Calculated properties

[transition-state theory on HSE06-D3(BJ)//r2SCAN+rVV10] hydroxylated α-cristobalite SiO2(101) with 4.9 single silanols per nm², reaction O-VOCl2* + H2O → O-VCl2(OH)2* (addition across a double bond; following O-H* + VOCl3 → O-VOCl2* + HCl; the grafted V is bonded to one O of the surface), 1.63 nm² surface cell (remark: not checked against measurements): log₁₀ of the first-order rate constant for reaction from the adsorbed state, in s⁻¹, at 300 °C = 1.0, log₁₀ of the first-order rate constant for reaction from the adsorbed state, in s⁻¹, at 400 °C = 2.5
[transition-state theory on r2SCAN+rVV10] uncovered Pt(111) surface, reaction Me* → CH2* + H* (ligand's decomposition on a metal; following CH4 → Me* + H), 1.07 nm² surface cell (remark: its electronic state is in doubt): decadic logarithm of the kinetic constant for passing over the barrier, k in s⁻¹, at 100 °C = 3.8, decadic logarithm of the kinetic constant for passing over the barrier, k in s⁻¹, at 200 °C = 5.5, decadic logarithm of the kinetic constant for passing over the barrier, k in s⁻¹, at 300 °C = 6.6, decadic logarithm of the kinetic constant for passing over the barrier, k in s⁻¹, at 400 °C = 7.4
[transition-state theory on RPBE//r2SCAN+rVV10] otherwise hydrogen-terminated Ge(001) 2x1 surface, reaction SnH3* + H* → SnH2* + H2(g) (elimination from an adsorbed fragment; the group's H leaves with the other site's H) at neighbouring atoms of two dimers in one row (Ge-SnH3 and Ge-H), 2.56 nm² surface cell (remark: not checked against measurements): decadic logarithm of the kinetic constant for passing over the barrier, k in s⁻¹, at 300 °C = 0.7, decadic logarithm of the kinetic constant for passing over the barrier, k in s⁻¹, at 400 °C = 2.8, decadic logarithm of the kinetic constant for passing over the barrier, k in s⁻¹, at 500 °C = 4.4
[transition-state theory on r2SCAN+rVV10] Ta(110) with a terrace F coverage of 7.3 nm⁻², etch step *TaF3 + *F → TaF4(g) (the Ta is an adatom, and takes F from the terrace), 1.23 nm² surface cell (remark: not checked against measurements; the products lie above the transition state): log10 of the barrier-crossing rate constant in s⁻¹ from the initial state, 25 °C = 5.6, log10 of the barrier-crossing rate constant in s⁻¹ from the initial state, 250 °C = 8.5, log10 of the barrier-crossing rate constant in s⁻¹ from the initial state, 600 °C = 10.0
[transition-state theory on rev-vdW-DF2//r2SCAN+rVV10] monoclinic ZrO2(-111) hydroxylated to 4.5 bridging OH/nm², reaction O-Zr(OtBu)3* + H2O → O-Zr(OH)(OtBu)2* + tBuOH (co-reactant's ligand exchange; following O-H* + Zr(OtBu)4 → O-Zr(OtBu)3* + tBuOH; the grafted Zr is bonded to two O of the surface), 1.33 nm² supercell (remark: r2SCAN+rVV10 missed its lab check on barriers; a higher saddle may lie on the way; the barrier may be largely the molecule's release from another site): log10 of the first-order rate constant in s⁻¹ for barrier crossing from the adsorbed state at 400 °C = 6.0
[transition-state theory on HSE06-D3(BJ)//r2SCAN+rVV10 with a ωB97M-V cluster correction] NH2/NH-terminated β-Si3N4(0001) (6.0 and 6.0 nm⁻², respectively), reaction N-H* + SnMe4 → N-SnMe3* + CH4 (first ligand exchange), 1.50 nm² supercell (remark: r2SCAN+rVV10 missed its lab check on barriers): log10 of the first-order rate constant in s⁻¹ for barrier crossing from the adsorbed state at 100 °C = -14.3, log10 of the first-order rate constant in s⁻¹ for barrier crossing from the adsorbed state at 200 °C = -8.9, log10 of the first-order rate constant in s⁻¹ for barrier crossing from the adsorbed state at 300 °C = -5.4, log10 of the first-order rate constant in s⁻¹ for barrier crossing from the adsorbed state at 400 °C = -2.9
[transition-state theory on HSE06-D3(BJ)//r2SCAN+rVV10] hydroxylated bixbyite In2O3(111), with 3.4 bridging OH per nm², reaction (O)2InMe* + H2O → (O)2In(OH)* + CH4 (co-reactant's ligand exchange; following O-H* + InMe3 → O-InMe2* + CH4 and then O-H* + O-InMe2* → (O)2InMe* + CH4; the grafted In is bonded to three O of the surface), 1.78 nm² cell (remark: r2SCAN+rVV10 missed its lab check on barriers; the barrier may be largely the molecule's release from another site): log₁₀ of the first-order rate constant for reaction from the adsorbed state, in s⁻¹, at 400 °C = -0.3
[transition-state theory on rev-vdW-DF2//r2SCAN+rVV10] bare amorphous Al2O3, ligand transfer O* + COCl2 → O-COCl* + Cl*, which hands Cl to a top Al atom (originally bonded to 3 O), 1.11 nm² cell (remark: not checked against measurements; a higher saddle may lie on the way; one patch of a glass that a learned potential made; the ligand ends on another atom; the saddle covers only a later part of the step): log10 of the first-order rate constant in s⁻¹ for reaction of the adsorbed reactant at 150 °C = 6.5, log10 of the first-order rate constant in s⁻¹ for reaction of the adsorbed reactant at 250 °C = 7.7, log10 of the first-order rate constant in s⁻¹ for reaction of the adsorbed reactant at 350 °C = 8.6
[transition-state theory on HSE06-D3(BJ)//r2SCAN+rVV10] otherwise clean Si0.5Ge0.5(001)-2×1 with its in-plane lattice constant fixed to that of Si (strain −2.0%), reaction SnH3* → SnH2* + H* (decomposition of an adsorbed fragment; the group's H moves to a surface Si atom that is three or more bonds from its site, and its Sn atom bonds to a surface Si atom that is two bonds from its site) at the two atoms of one dimer (Si-SnH3 and Si-H), 2.36 nm² surface cell (remark: r2SCAN+rVV10 missed its lab check on barriers; a state with two lone dangling bonds may have a lower, spin-polarized form; one random arrangement of the alloy): decadic logarithm of the kinetic constant for passing over the barrier, k in s⁻¹, at 400 °C = 10.0, decadic logarithm of the kinetic constant for passing over the barrier, k in s⁻¹, at 600 °C = 10.6, decadic logarithm of the kinetic constant for passing over the barrier, k in s⁻¹, at 800 °C = 10.9, decadic logarithm of the kinetic constant for passing over the barrier, k in s⁻¹, at 1000 °C = 11.2
[transition-state theory on r2SCAN+rVV10] pristine rutile SnO2(110), ligand transfer O* + COF2 → O-COF* + F*, which hands F to a top Sn atom (originally bonded to 5 O), 1.29 nm² surface cell (remark: not checked against measurements; a barrierless path may exist; a higher saddle may lie on the way; sensitive to the slab's thickness; the saddle covers only a later part of the step): log10 of the first-order rate constant in s⁻¹ for reaction of the adsorbed reactant at 150 °C = 3.5, log10 of the first-order rate constant in s⁻¹ for reaction of the adsorbed reactant at 250 °C = 5.2, log10 of the first-order rate constant in s⁻¹ for reaction of the adsorbed reactant at 350 °C = 6.4
[transition-state theory on HSE06-D3(BJ)//r2SCAN+rVV10] clean GaAs(110) surface, reaction GaCl3(g) → GaCl2* + Cl* (dissociative adsorption; GaCl2 goes to the Ga atom and Cl to the As atom) at two top atoms that face each other across a trough (bare Ga and bare As), 1.35 nm² surface cell (remark: r2SCAN+rVV10 missed its lab check on barriers; a higher saddle may lie on the way): log₁₀ of the first-order rate constant for reaction from the adsorbed state, in s⁻¹, at 400 °C = -6.0, log₁₀ of the first-order rate constant for reaction from the adsorbed state, in s⁻¹, at 550 °C = -2.4, log₁₀ of the first-order rate constant for reaction from the adsorbed state, in s⁻¹, at 700 °C = 0.0
[transition-state theory on rev-vdW-DF2//r2SCAN+rVV10] Ti(0001) with a terrace Cl coverage of 3.4 nm⁻², etch step *TiCl2 + *Cl → TiCl3(g) (the Ti is an adatom, and takes Cl from the terrace), 1.19 nm² surface cell (remark: not checked against measurements; its electronic state is in doubt; r2SCAN+rVV10's magnetism here may be an artefact; the products lie above the transition state): log10 of the kinetic constant in s⁻¹ for going from an intermediate over the transition state at 25 °C = 0.7, log10 of the kinetic constant in s⁻¹ for going from an intermediate over the transition state at 250 °C = 6.1, log10 of the kinetic constant in s⁻¹ for going from an intermediate over the transition state at 600 °C = 8.9
[transition-state theory on HSE06-D3(BJ)//r2SCAN+rVV10] Si(100)-2×1 surface with one OH and one H per dimer and all OH groups aligned on one side of the row, reaction O-H* + Si2Cl6 → O-Si(SiCl3)Cl2* + HCl (first ligand exchange; SiCl3 = trichlorosilyl), 1.18 nm² supercell (remark: r2SCAN+rVV10 missed its lab check on barriers; a higher saddle may lie on the way; a lower path may exist): log10 of the first-order rate constant in s⁻¹ for barrier crossing from the adsorbed state at 300 °C = 7.8, log10 of the first-order rate constant in s⁻¹ for barrier crossing from the adsorbed state at 400 °C = 8.4
[transition-state theory on rev-vdW-DF2//r2SCAN+rVV10] GaN(10-10) passivated with one NH2 group per top-layer Ga and one H atom per top-layer N, reaction NH2* + MeOH → OMe* + NH3 (surface group's replacement), 0.99 nm² supercell (remark: not checked against measurements): log10 of the first-order rate constant in s⁻¹ for barrier crossing from the adsorbed state at 300 °C = 3.0, log10 of the first-order rate constant in s⁻¹ for barrier crossing from the adsorbed state at 400 °C = 4.3
[transition-state theory on r2SCAN+rVV10] hydroxylated h-La2O3(0001) with 10.0 OH/nm², reaction O-H* + O-La(iPrCp)2* → (O)2La(iPrCp)* + iPrCpH (later ligand exchange; following O-H* + La(iPrCp)3 → O-La(iPrCp)2* + iPrCpH; the grafted La is bonded to one O and two OH of the surface), 1.20 nm² surface cell (remark: this method missed its lab check on barriers; the products lie above the transition state): decadic logarithm of the kinetic constant for passing over the barrier, k in s⁻¹, at 100 °C = 1.6, decadic logarithm of the kinetic constant for passing over the barrier, k in s⁻¹, at 200 °C = 3.9, decadic logarithm of the kinetic constant for passing over the barrier, k in s⁻¹, at 300 °C = 5.5, decadic logarithm of the kinetic constant for passing over the barrier, k in s⁻¹, at 400 °C = 6.5
[transition-state theory on HSE06-D3(BJ)//r2SCAN+rVV10] OH-terminated 4H-SiC(0001) with one OH per surface Si, reaction O-H* + ZnEt2 → O-ZnEt* + C2H6 (first ligand exchange), 0.98 nm² supercell (remark: r2SCAN+rVV10 missed its lab check on barriers; on the hexagonally stacked one of this polytype's two terraces): log10 of the first-order rate constant in s⁻¹ for barrier crossing from the adsorbed state at 100 °C = 6.1, log10 of the first-order rate constant in s⁻¹ for barrier crossing from the adsorbed state at 200 °C = 7.4, log10 of the first-order rate constant in s⁻¹ for barrier crossing from the adsorbed state at 300 °C = 8.3, log10 of the first-order rate constant in s⁻¹ for barrier crossing from the adsorbed state at 400 °C = 8.8
[transition-state theory on RPBE//r2SCAN+rVV10] uncovered Cu(111) surface, reaction Cl* + H* → HCl (ligand's removal by adsorbed hydrogen; following HCl → Cl* + H*), 0.88 nm² surface cell (remark: not checked against measurements): decadic logarithm of the kinetic constant for passing over the barrier, k in s⁻¹, at 100 °C = -0.6, decadic logarithm of the kinetic constant for passing over the barrier, k in s⁻¹, at 200 °C = 2.5, decadic logarithm of the kinetic constant for passing over the barrier, k in s⁻¹, at 300 °C = 4.5, decadic logarithm of the kinetic constant for passing over the barrier, k in s⁻¹, at 400 °C = 6.0
[transition-state theory on rev-vdW-DF2//r2SCAN+rVV10] clean InP(111)A-2×2, reaction GaCl3(g) → GaCl2* + Cl* (dissociative adsorption; GaCl2 goes to the P atom and Cl to the In atom) at two bonded surface atoms (bare In and bare P), 1.80 nm² cell (remark: r2SCAN+rVV10 missed its lab check on barriers): log₁₀ of the first-order rate constant for reaction from the adsorbed state, in s⁻¹, at 400 °C = 11.7, log₁₀ of the first-order rate constant for reaction from the adsorbed state, in s⁻¹, at 550 °C = 11.8, log₁₀ of the first-order rate constant for reaction from the adsorbed state, in s⁻¹, at 700 °C = 11.9
[transition-state theory on HSE06-D3(BJ)//r2SCAN+rVV10] otherwise hydrogen-covered AlN(0001) surface, reaction H2O(g) + C2H5* → OH* + C2H6(g) (exchange with a surface group; the molecule's H atom bonds to the surface group's C atom, and the rest of the molecule stays on the surface) at a surface Al atom, H on three top atoms in four, a neighbouring Al bears H, 1.00 nm² cell (remark: not checked against measurements; the surface rearranged as it relaxed): log10 of the first-order rate constant in s⁻¹ for barrier crossing from the adsorbed state at 1100 °C = 9.4, log10 of the first-order rate constant in s⁻¹ for barrier crossing from the adsorbed state at 1350 °C = 10.0, log10 of the first-order rate constant in s⁻¹ for barrier crossing from the adsorbed state at 1600 °C = 10.4
[transition-state theory on HSE06-D3(BJ)//r2SCAN+rVV10] clean mixed-dimer GaP(001)-2×4, reaction AsH2C(CH3)3(g) → AsHC(CH3)3* + H* (dissociative adsorption; AsHC(CH3)3 goes to the Ga atom and H to the P atom) at the two atoms of one dimer (bare Ga and bare P), 2.36 nm² supercell (remark: r2SCAN+rVV10 missed its lab check on barriers): log10 of the first-order rate constant in s⁻¹ for barrier crossing from the adsorbed state at 400 °C = 6.4, log10 of the first-order rate constant in s⁻¹ for barrier crossing from the adsorbed state at 550 °C = 7.6, log10 of the first-order rate constant in s⁻¹ for barrier crossing from the adsorbed state at 700 °C = 8.4
[transition-state theory on rev-vdW-DF2//r2SCAN+rVV10] monoclinic HfO2(001) hydroxylated to 7.6 bridging OH/nm², reaction O-H* + O-SiCl3* → (O)2SiCl2* + HCl (later ligand exchange; following O-H* + SiCl4 → O-SiCl3* + HCl; the grafted Si is bonded to two O and one OH of the surface), 1.06 nm² supercell (remark: r2SCAN+rVV10 missed its lab check on barriers; the forward barrier counts from a state in which a bond has already changed; the products lie above the transition state): lg k, k in s⁻¹, for barrier crossing from an intermediate at 100 °C = 3.9, lg k, k in s⁻¹, for barrier crossing from an intermediate at 200 °C = 5.8, lg k, k in s⁻¹, for barrier crossing from an intermediate at 300 °C = 7.1, lg k, k in s⁻¹, for barrier crossing from an intermediate at 400 °C = 8.0
[transition-state theory on ωB97M-V//r2SCAN+rVV10] LaF3 (0001) surface, ligand transfer F* + Al(CH3)2(OCH3) → OCH3* + AlF(CH3)2, which hands OCH3 to a top La atom (originally bonded to 9 F), 1.33 nm² surface cell (remark: r2SCAN+rVV10 missed its lab check on barriers; a higher saddle may lie on the way; a lower path may exist; other bonds change too; the products lie above the transition state): log10 of the first-order rate constant in s⁻¹ for reaction of the adsorbed reactant at 150 °C = -3.2, log10 of the first-order rate constant in s⁻¹ for reaction of the adsorbed reactant at 250 °C = -0.3, log10 of the first-order rate constant in s⁻¹ for reaction of the adsorbed reactant at 350 °C = 1.7
[transition-state theory on RPBE//r2SCAN+rVV10] W(110) with a terrace I coverage of 0.9 nm⁻², etch step *W + *I → WI(g) (the W is an adatom, and takes I from the terrace), 1.13 nm² surface cell (remark: not checked against measurements; a higher saddle may lie on the way; the products lie above the transition state; the saddle may be that of another motion): decimal logarithm of the rate constant for surmounting the barrier (s⁻¹) at T = 25 °C = 5.5, decimal logarithm of the rate constant for surmounting the barrier (s⁻¹) at T = 250 °C = 8.5, decimal logarithm of the rate constant for surmounting the barrier (s⁻¹) at T = 600 °C = 10.0
[transition-state theory on r2SCAN+rVV10] In0.5Ga0.5P(001)-2×2:H, reaction Ga(C2H5)3(g) + H* → Ga(C2H5)2* + C2H6(g) (exchange with a surface group; the molecule's C atom bonds to the surface group's H atom, and the rest of the molecule stays on the surface) at a surface P atom, 1 H/dimer, cell area 1.28 nm² (remark: not checked against measurements; one random arrangement of the alloy): log₁₀ of the first-order rate constant for reaction from the adsorbed state, in s⁻¹, at 400 °C = 6.0, log₁₀ of the first-order rate constant for reaction from the adsorbed state, in s⁻¹, at 550 °C = 7.2, log₁₀ of the first-order rate constant for reaction from the adsorbed state, in s⁻¹, at 700 °C = 8.1
[transition-state theory on RPBE//r2SCAN+rVV10] Mo(110) with a terrace I coverage of 0.9 nm⁻², etch step *MoI + *I → MoI2(g) (the Mo is an adatom, and takes I from the terrace), 1.12 nm² surface cell (remark: not checked against measurements; a higher saddle may lie on the way; the products lie above the transition state): decimal logarithm of the rate constant for surmounting the barrier (s⁻¹) at T = 25 °C = 7.5, decimal logarithm of the rate constant for surmounting the barrier (s⁻¹) at T = 250 °C = 9.7, decimal logarithm of the rate constant for surmounting the barrier (s⁻¹) at T = 600 °C = 10.8